compound, symmetry, system, theory, remark, result, experiment
LiMn2Al8, "Cm, #8", -, "r2SCAN, for its lowest face", -, surface energy γ 1.02 J m-2; work function 3.86 eV, -
Y2PtGe, "P2_1/m, #11", -, DFT-PBEsol, -, magnetic moment per atom 0.00 μ_B/atom, -
thenardite (Na2SO4), -, -, DFT-r2SCAN, -, K_0 48 GPa, "bulk modulus 43.4 GPa (thenardite, single crystal, 298 K, adiabatic)"
(012) Zr15RuO32 surface, "P1, #1", -, DFT-r2SCAN, may be polar, surface formation energy 1.27 J m-2, -
Hf2(CN2)N2, "P-3m1, #164", -, DFT-r2SCAN, -, electron effective mass for density of states calculations 1.78 m_0; hole density-of-states effective mass 4.10 m_0; smallest vertical gap to the next band up among states near the conduction band edge 1.14 eV; lightest principal electron mass 0.65 m_0; m*_e along the heaviest axis 3.76 m_0; energy of the lowest opposite-spin conduction state above the conduction band minimum 0.00 eV, -
LiNiBi2, "P-3m1, #164", -, DFT-r2SCAN, -, formation enthalpy -0.20 eV atom⁻¹, -
(110) PbZn16Ti7O32 surface, "C2/m, #12", -, DFT-r2SCAN, may be polar, surface formation energy 1.23 J m-2, -
CaPtCu, "Imma, #74", -, r2SCAN+rVV10, -, K_0 117 GPa, -
double perovskite Ca2NiWO6, -, -, r2SCAN+U, -, elastic shear modulus 79 GPa; modulus of elasticity in tension 204 GPa, -
GaAlN2, Pna21, -, DFT-r2SCAN, -, formation enthalpy -1.14 eV atom⁻¹, -
V3Cr3Ge2, "R32, #155", -, DFT-r2SCAN, -, D_calc 7.51 g/cc; energy relative to competing phases 41 meV/atom; cohesive energy E_c 4.24 eV atom⁻¹; density of states at the Fermi level 0.44 per eV per atom, -
LiMgN, "Pnma, #62", -, r2SCAN+rVV10, -, D_calc 2.44 g/cc; energy relative to competing phases -63 meV/atom; cohesive energy E_c 3.55 eV atom⁻¹, LiMgN (antifluorite type): density 2.41 g/cm³
MgHfN2, "I4_1/amd, #141", start: r²SCAN, G0W0@r2SCAN, -, "smallest direct energy gap from single-shot GW with r²SCAN orbitals and eigenvalues 1.93 eV; ΔE_g (direct minus fundamental, G0W0 from r²SCAN) 0.00 eV", -
FeAg24Sn7, "Imm2, #44", -, DFT (LDA), -, D_calc 10.49 g/cc; energy relative to competing phases 57 meV/atom; density of states at the Fermi level 0.38 per eV per atom, -
Hf5Ge3, "P6_3/mcm, #193", elements: metals, DFT-r2SCAN, another defect is cheaper, formation energy of the most stable exchange antisite pair 4.67 eV, -
IrSbSe4, C2/m, (100) surface, r2SCAN+rVV10, -, semilocal EA 4.86 eV; E_vac − E_VBM (semilocal DFT) 5.49 eV, -